DFT results

Ru2NbAl (space group Fm-3m), r2SCAN structure by r²SCAN with spin–orbit coupling + Boltzmann transport with a constant mean free path (remark: not checked against measurements; its Fermi surface is small, so slight doping could change this greatly; it has a gap, or nearly one, in some functional, so may be no metal) -> transverse orbital magnetoresistance Δρ/ρ (averaged over three axes, with field times mean free path at 100 T nm) 5.9 %, transverse orbital magnetoresistance Δρ/ρ (averaged over three axes, with field times mean free path at 1000 T nm) 240 %, longitudinal orbital magnetoresistance Δρ/ρ (averaged over three axes, with field times mean free path at 100 T nm) 0.77 %, longitudinal orbital magnetoresistance Δρ/ρ (averaged over three axes, with field times mean free path at 1000 T nm) 5.0 %
B2Co3Zr (space group R-3m, No. 166), r2SCAN structure by HSE06 + Boltzmann transport with a constant mean free path (remark: not checked against measurements) -> transverse orbital magnetoresistance Δρ/ρ (averaged over three axes, with field times mean free path at 100 T nm) 1.6 %, transverse orbital magnetoresistance Δρ/ρ (averaged over three axes, with field times mean free path at 1000 T nm) 35 %, longitudinal orbital magnetoresistance Δρ/ρ (averaged over three axes, with field times mean free path at 100 T nm) 0.78 %, longitudinal orbital magnetoresistance Δρ/ρ (averaged over three axes, with field times mean free path at 1000 T nm) 13 %
AlGeSr (space group P-6m2, No. 187), r2SCAN structure by PBEsol + Boltzmann transport with a constant mean free path (remark: not checked against measurements; the lattice has imaginary phonons at 295 K in one or more functionals) -> transverse orbital magnetoresistance Δρ/ρ (averaged over three axes, with field times mean free path at 100 T nm) 0.48 %, transverse orbital magnetoresistance Δρ/ρ (averaged over three axes, with field times mean free path at 1000 T nm) 22 %, longitudinal orbital magnetoresistance Δρ/ρ (averaged over three axes, with field times mean free path at 100 T nm) 0.31 %, longitudinal orbital magnetoresistance Δρ/ρ (averaged over three axes, with field times mean free path at 1000 T nm) 15 %
ISe8Ta2 (space group I422, No. 97), r2SCAN structure by PBEsol + Boltzmann transport with a constant mean free path (remark: not checked against measurements; without dispersion, so weakly bound layers or chains may lie too far apart) -> transverse orbital magnetoresistance Δρ/ρ (averaged over three axes, with field times mean free path at 100 T nm) 6.3 %, transverse orbital magnetoresistance Δρ/ρ (averaged over three axes, with field times mean free path at 1000 T nm) 71 %, longitudinal orbital magnetoresistance Δρ/ρ (averaged over three axes, with field times mean free path at 100 T nm) 5.6 %, longitudinal orbital magnetoresistance Δρ/ρ (averaged over three axes, with field times mean free path at 1000 T nm) 69 %
Na2Ca2Ta3O10 (space group I4/mmm), r2SCAN structure by LAK + Boltzmann transport with a constant mean free path (remark: not checked against measurements) -> transverse orbital magnetoresistance Δρ/ρ (averaged over three axes, with field times mean free path at 100 T nm) 1.0 %, transverse orbital magnetoresistance Δρ/ρ (averaged over three axes, with field times mean free path at 1000 T nm) 64 %, longitudinal orbital magnetoresistance Δρ/ρ (averaged over three axes, with field times mean free path at 100 T nm) 0.39 %, longitudinal orbital magnetoresistance Δρ/ρ (averaged over three axes, with field times mean free path at 1000 T nm) 5.1 %
moncheite (PtTe2), r2SCAN structure by LAK + Boltzmann transport with a constant mean free path (remark: not checked against measurements; without dispersion, so weakly bound layers or chains may lie too far apart) -> transverse orbital magnetoresistance Δρ/ρ (averaged over three axes, with field times mean free path at 100 T nm) 1.9 %, transverse orbital magnetoresistance Δρ/ρ (averaged over three axes, with field times mean free path at 1000 T nm) 68 %, longitudinal orbital magnetoresistance Δρ/ρ (averaged over three axes, with field times mean free path at 100 T nm) 1.4 %, longitudinal orbital magnetoresistance Δρ/ρ (averaged over three axes, with field times mean free path at 1000 T nm) 50 %
CTi2Tl MAX phase, r2SCAN structure by LAK + Boltzmann transport with a constant mean free path (remark: not checked against measurements) -> transverse orbital magnetoresistance Δρ/ρ (averaged over three axes, with field times mean free path at 100 T nm) 1.2 %, transverse orbital magnetoresistance Δρ/ρ (averaged over three axes, with field times mean free path at 1000 T nm) 38 %, longitudinal orbital magnetoresistance Δρ/ρ (averaged over three axes, with field times mean free path at 100 T nm) 0.18 %, longitudinal orbital magnetoresistance Δρ/ρ (averaged over three axes, with field times mean free path at 1000 T nm) 3.9 %
C49 Si2Zr, r2SCAN structure, axes c < a < b by HSE06 + Boltzmann transport with a constant mean free path (remark: not checked against measurements) -> transverse orbital magnetoresistance Δρ/ρ (averaged over three axes, with field times mean free path at 100 T nm) 1.5 %, transverse orbital magnetoresistance Δρ/ρ (averaged over three axes, with field times mean free path at 1000 T nm) 49 %, longitudinal orbital magnetoresistance Δρ/ρ (averaged over three axes, with field times mean free path at 100 T nm) 0.92 %, longitudinal orbital magnetoresistance Δρ/ρ (averaged over three axes, with field times mean free path at 1000 T nm) 28 %
Pt2Mo-type Ni2V (space group Immm, No. 71), r2SCAN structure, axes a < b < c by r²SCAN + Boltzmann transport with a constant mean free path (remark: not checked against measurements) -> transverse orbital magnetoresistance Δρ/ρ (averaged over three axes, with field times mean free path at 100 T nm) 0.40 %, transverse orbital magnetoresistance Δρ/ρ (averaged over three axes, with field times mean free path at 1000 T nm) 16 %, longitudinal orbital magnetoresistance Δρ/ρ (averaged over three axes, with field times mean free path at 100 T nm) 0.33 %, longitudinal orbital magnetoresistance Δρ/ρ (averaged over three axes, with field times mean free path at 1000 T nm) 12 %
orthorhombic PtSi (space group Pnma, No. 62), r2SCAN structure, axes b < a < c by HSE06 + Boltzmann transport with a constant mean free path (remark: not checked against measurements; the lattice has imaginary phonons at 295 K in one or more functionals) -> transverse orbital magnetoresistance Δρ/ρ (averaged over three axes, with field times mean free path at 100 T nm) 1.4 %, transverse orbital magnetoresistance Δρ/ρ (averaged over three axes, with field times mean free path at 1000 T nm) 33 %, longitudinal orbital magnetoresistance Δρ/ρ (averaged over three axes, with field times mean free path at 100 T nm) 0.47 %, longitudinal orbital magnetoresistance Δρ/ρ (averaged over three axes, with field times mean free path at 1000 T nm) 9.7 %
Mo6NaSe8 (space group R-3, No. 148), r2SCAN structure by r²SCAN + Boltzmann transport with a constant mean free path (remark: not checked against measurements) -> transverse orbital magnetoresistance Δρ/ρ (averaged over three axes, with field times mean free path at 100 T nm) 1.3 %, transverse orbital magnetoresistance Δρ/ρ (averaged over three axes, with field times mean free path at 1000 T nm) 37 %, longitudinal orbital magnetoresistance Δρ/ρ (averaged over three axes, with field times mean free path at 100 T nm) 0.80 %, longitudinal orbital magnetoresistance Δρ/ρ (averaged over three axes, with field times mean free path at 1000 T nm) 20 %
CuInY (space group P-62m, No. 189), r2SCAN structure by r²SCAN + Boltzmann transport with a constant mean free path (remark: not checked against measurements) -> transverse orbital magnetoresistance Δρ/ρ (averaged over three axes, with field times mean free path at 100 T nm) 1.2 %, transverse orbital magnetoresistance Δρ/ρ (averaged over three axes, with field times mean free path at 1000 T nm) 33 %, longitudinal orbital magnetoresistance Δρ/ρ (averaged over three axes, with field times mean free path at 100 T nm) 0.58 %, longitudinal orbital magnetoresistance Δρ/ρ (averaged over three axes, with field times mean free path at 1000 T nm) 14 %
Sr3Al2Si2 (space group Immm), r2SCAN structure, axes a < b < c by r²SCAN + Boltzmann transport with a constant mean free path (remark: not checked against measurements) -> transverse orbital magnetoresistance Δρ/ρ (averaged over three axes, with field times mean free path at 100 T nm) 0.55 %, transverse orbital magnetoresistance Δρ/ρ (averaged over three axes, with field times mean free path at 1000 T nm) 29 %, longitudinal orbital magnetoresistance Δρ/ρ (averaged over three axes, with field times mean free path at 100 T nm) 0.18 %, longitudinal orbital magnetoresistance Δρ/ρ (averaged over three axes, with field times mean free path at 1000 T nm) 7.4 %
YCu4Al8 (space group I4/mmm), r2SCAN structure by r²SCAN + Boltzmann transport with a constant mean free path (remark: not checked against measurements) -> transverse orbital magnetoresistance Δρ/ρ (averaged over three axes, with field times mean free path at 100 T nm) 3.4 %, transverse orbital magnetoresistance Δρ/ρ (averaged over three axes, with field times mean free path at 1000 T nm) 83 %, longitudinal orbital magnetoresistance Δρ/ρ (averaged over three axes, with field times mean free path at 100 T nm) 1.6 %, longitudinal orbital magnetoresistance Δρ/ρ (averaged over three axes, with field times mean free path at 1000 T nm) 23 %
Al5Ba3 (space group P63/mmc, No. 194), r2SCAN structure by r²SCAN with spin–orbit coupling + Boltzmann transport with a constant mean free path (remark: not checked against measurements) -> transverse orbital magnetoresistance Δρ/ρ (averaged over three axes, with field times mean free path at 100 T nm) 3.3 %, transverse orbital magnetoresistance Δρ/ρ (averaged over three axes, with field times mean free path at 1000 T nm) 53 %, longitudinal orbital magnetoresistance Δρ/ρ (averaged over three axes, with field times mean free path at 100 T nm) 1.5 %, longitudinal orbital magnetoresistance Δρ/ρ (averaged over three axes, with field times mean free path at 1000 T nm) 17 %
AlLu3Ni8 (space group P63/mmc, No. 194), r2SCAN structure by r²SCAN + Boltzmann transport with a constant mean free path (remark: not checked against measurements) -> transverse orbital magnetoresistance Δρ/ρ (averaged over three axes, with field times mean free path at 100 T nm) 4.9 %, transverse orbital magnetoresistance Δρ/ρ (averaged over three axes, with field times mean free path at 1000 T nm) 88 %, longitudinal orbital magnetoresistance Δρ/ρ (averaged over three axes, with field times mean free path at 100 T nm) 2.5 %, longitudinal orbital magnetoresistance Δρ/ρ (averaged over three axes, with field times mean free path at 1000 T nm) 29 %
Co2Si2Zr (space group I4/mmm, No. 139), r2SCAN structure by LAK + Boltzmann transport with a constant mean free path (remark: not checked against measurements) -> transverse orbital magnetoresistance Δρ/ρ (averaged over three axes, with field times mean free path at 100 T nm) 0.82 %, transverse orbital magnetoresistance Δρ/ρ (averaged over three axes, with field times mean free path at 1000 T nm) 29 %, longitudinal orbital magnetoresistance Δρ/ρ (averaged over three axes, with field times mean free path at 100 T nm) 0.32 %, longitudinal orbital magnetoresistance Δρ/ρ (averaged over three axes, with field times mean free path at 1000 T nm) 9.3 %
Ge3NiY (space group Cmmm, No. 65), r2SCAN structure, axes a < c < b by PBEsol + Boltzmann transport with a constant mean free path (remark: not checked against measurements) -> transverse orbital magnetoresistance Δρ/ρ (averaged over three axes, with field times mean free path at 100 T nm) 2.4 %, transverse orbital magnetoresistance Δρ/ρ (averaged over three axes, with field times mean free path at 1000 T nm) 63 %, longitudinal orbital magnetoresistance Δρ/ρ (averaged over three axes, with field times mean free path at 100 T nm) 0.95 %, longitudinal orbital magnetoresistance Δρ/ρ (averaged over three axes, with field times mean free path at 1000 T nm) 17 %
Ga3Ni2 (space group P-3m1, No. 164), r2SCAN structure by LAK + Boltzmann transport with a constant mean free path (remark: not checked against measurements) -> transverse orbital magnetoresistance Δρ/ρ (averaged over three axes, with field times mean free path at 100 T nm) 0.78 %, transverse orbital magnetoresistance Δρ/ρ (averaged over three axes, with field times mean free path at 1000 T nm) 22 %, longitudinal orbital magnetoresistance Δρ/ρ (averaged over three axes, with field times mean free path at 100 T nm) 0.37 %, longitudinal orbital magnetoresistance Δρ/ρ (averaged over three axes, with field times mean free path at 1000 T nm) 6.7 %
alpha-PtZr, r2SCAN structure, axes a < c < b by r²SCAN + Boltzmann transport with a constant mean free path (remark: not checked against measurements; the lattice has imaginary phonons at 295 K in one or more functionals) -> transverse orbital magnetoresistance Δρ/ρ (averaged over three axes, with field times mean free path at 100 T nm) 1.8 %, transverse orbital magnetoresistance Δρ/ρ (averaged over three axes, with field times mean free path at 1000 T nm) 38 %, longitudinal orbital magnetoresistance Δρ/ρ (averaged over three axes, with field times mean free path at 100 T nm) 0.75 %, longitudinal orbital magnetoresistance Δρ/ρ (averaged over three axes, with field times mean free path at 1000 T nm) 14 %
C5Cl2La4 (space group C2/m, No. 12), r2SCAN structure, axes b < c < a by r²SCAN + Boltzmann transport with a constant mean free path (remark: not checked against measurements) -> transverse orbital magnetoresistance Δρ/ρ (averaged over three axes, with field times mean free path at 100 T nm) 5.9 %, transverse orbital magnetoresistance Δρ/ρ (averaged over three axes, with field times mean free path at 1000 T nm) 100 %, longitudinal orbital magnetoresistance Δρ/ρ (averaged over three axes, with field times mean free path at 100 T nm) 3.0 %, longitudinal orbital magnetoresistance Δρ/ρ (averaged over three axes, with field times mean free path at 1000 T nm) 38 %
α-SiZr, r2SCAN structure, axes b < c < a by HSE06 + Boltzmann transport with a constant mean free path (remark: not checked against measurements) -> transverse orbital magnetoresistance Δρ/ρ (averaged over three axes, with field times mean free path at 100 T nm) 4.5 %, transverse orbital magnetoresistance Δρ/ρ (averaged over three axes, with field times mean free path at 1000 T nm) 130 %, longitudinal orbital magnetoresistance Δρ/ρ (averaged over three axes, with field times mean free path at 100 T nm) 2.1 %, longitudinal orbital magnetoresistance Δρ/ρ (averaged over three axes, with field times mean free path at 1000 T nm) 38 %
IrCuAl2 (space group Cmme), r2SCAN structure, axes a < c < b by HSE06 + Boltzmann transport with a constant mean free path (remark: not checked against measurements) -> transverse orbital magnetoresistance Δρ/ρ (averaged over three axes, with field times mean free path at 100 T nm) 0.76 %, transverse orbital magnetoresistance Δρ/ρ (averaged over three axes, with field times mean free path at 1000 T nm) 48 %, longitudinal orbital magnetoresistance Δρ/ρ (averaged over three axes, with field times mean free path at 100 T nm) 0.20 %, longitudinal orbital magnetoresistance Δρ/ρ (averaged over three axes, with field times mean free path at 1000 T nm) 4.3 %
rhombohedral Cu9S5, r2SCAN structure by HSE06 + Boltzmann transport with a constant mean free path (remark: not checked against measurements) -> transverse orbital magnetoresistance Δρ/ρ (averaged over three axes, with field times mean free path at 100 T nm) 2.8 %, transverse orbital magnetoresistance Δρ/ρ (averaged over three axes, with field times mean free path at 1000 T nm) 73 %, longitudinal orbital magnetoresistance Δρ/ρ (averaged over three axes, with field times mean free path at 100 T nm) 2.3 %, longitudinal orbital magnetoresistance Δρ/ρ (averaged over three axes, with field times mean free path at 1000 T nm) 38 %
KHgAs (space group P63/mmc), r2SCAN structure by r²SCAN + Boltzmann transport with a constant mean free path (remark: not checked against measurements; without dispersion, so weakly bound layers or chains may lie too far apart; its Fermi surface is small, so slight doping could change this greatly; it has a gap, or nearly one, in some functional, so may be no metal) -> transverse orbital magnetoresistance Δρ/ρ (averaged over three axes, with field times mean free path at 100 T nm) 7.7 %, transverse orbital magnetoresistance Δρ/ρ (averaged over three axes, with field times mean free path at 1000 T nm) 310 %, longitudinal orbital magnetoresistance Δρ/ρ (averaged over three axes, with field times mean free path at 100 T nm) 1.2 %, longitudinal orbital magnetoresistance Δρ/ρ (averaged over three axes, with field times mean free path at 1000 T nm) 8.1 %
Co2Si-type Pd2Sn, r2SCAN structure, axes b < a < c by r²SCAN with spin–orbit coupling + Boltzmann transport with a constant mean free path (remark: not checked against measurements) -> transverse orbital magnetoresistance Δρ/ρ (averaged over three axes, with field times mean free path at 100 T nm) 2.9 %, transverse orbital magnetoresistance Δρ/ρ (averaged over three axes, with field times mean free path at 1000 T nm) 52 %, longitudinal orbital magnetoresistance Δρ/ρ (averaged over three axes, with field times mean free path at 100 T nm) 1.3 %, longitudinal orbital magnetoresistance Δρ/ρ (averaged over three axes, with field times mean free path at 1000 T nm) 18 %
anti-ThCr2Si2-type BiLa2O2, r2SCAN structure by LAK + Boltzmann transport with a constant mean free path (remark: not checked against measurements) -> transverse orbital magnetoresistance Δρ/ρ (averaged over three axes, with field times mean free path at 100 T nm) 0.68 %, transverse orbital magnetoresistance Δρ/ρ (averaged over three axes, with field times mean free path at 1000 T nm) 23 %, longitudinal orbital magnetoresistance Δρ/ρ (averaged over three axes, with field times mean free path at 100 T nm) 0.28 %, longitudinal orbital magnetoresistance Δρ/ρ (averaged over three axes, with field times mean free path at 1000 T nm) 5.0 %
Mg3Ir (space group P63cm), r2SCAN structure by r²SCAN with spin–orbit coupling + Boltzmann transport with a constant mean free path (remark: not checked against measurements) -> transverse orbital magnetoresistance Δρ/ρ (averaged over three axes, with field times mean free path at 100 T nm) 8.4 %, transverse orbital magnetoresistance Δρ/ρ (averaged over three axes, with field times mean free path at 1000 T nm) 100 %, longitudinal orbital magnetoresistance Δρ/ρ (averaged over three axes, with field times mean free path at 100 T nm) 3.1 %, longitudinal orbital magnetoresistance Δρ/ρ (averaged over three axes, with field times mean free path at 1000 T nm) 31 %
eta-AuSn4 (space group Ccce, No. 68), r2SCAN structure, axes c < a < b by PBEsol + Boltzmann transport with a constant mean free path (remark: not checked against measurements) -> transverse orbital magnetoresistance Δρ/ρ (averaged over three axes, with field times mean free path at 100 T nm) 5.4 %, transverse orbital magnetoresistance Δρ/ρ (averaged over three axes, with field times mean free path at 1000 T nm) 98 %, longitudinal orbital magnetoresistance Δρ/ρ (averaged over three axes, with field times mean free path at 100 T nm) 2.4 %, longitudinal orbital magnetoresistance Δρ/ρ (averaged over three axes, with field times mean free path at 1000 T nm) 31 %
AgSnY (space group P63mc, No. 186), r2SCAN structure by r²SCAN with spin–orbit coupling + Boltzmann transport with a constant mean free path (remark: not checked against measurements) -> transverse orbital magnetoresistance Δρ/ρ (averaged over three axes, with field times mean free path at 100 T nm) 1.3 %, transverse orbital magnetoresistance Δρ/ρ (averaged over three axes, with field times mean free path at 1000 T nm) 86 %, longitudinal orbital magnetoresistance Δρ/ρ (averaged over three axes, with field times mean free path at 100 T nm) 0.19 %, longitudinal orbital magnetoresistance Δρ/ρ (averaged over three axes, with field times mean free path at 1000 T nm) 6.2 %
CRh3Y (space group Pm-3m, No. 221), r2SCAN structure by r²SCAN with spin–orbit coupling + Boltzmann transport with a constant mean free path (remark: not checked against measurements) -> transverse orbital magnetoresistance Δρ/ρ (averaged over three axes, with field times mean free path at 100 T nm) 0.88 %, transverse orbital magnetoresistance Δρ/ρ (averaged over three axes, with field times mean free path at 1000 T nm) 54 %, longitudinal orbital magnetoresistance Δρ/ρ (averaged over three axes, with field times mean free path at 100 T nm) 0.085 %, longitudinal orbital magnetoresistance Δρ/ρ (averaged over three axes, with field times mean free path at 1000 T nm) 1.2 %
In4NiSr (space group Cmcm, No. 63), r2SCAN structure, axes a < c < b by r²SCAN + Boltzmann transport with a constant mean free path (remark: not checked against measurements) -> transverse orbital magnetoresistance Δρ/ρ (averaged over three axes, with field times mean free path at 100 T nm) 3.8 %, transverse orbital magnetoresistance Δρ/ρ (averaged over three axes, with field times mean free path at 1000 T nm) 71 %, longitudinal orbital magnetoresistance Δρ/ρ (averaged over three axes, with field times mean free path at 100 T nm) 1.6 %, longitudinal orbital magnetoresistance Δρ/ρ (averaged over three axes, with field times mean free path at 1000 T nm) 22 %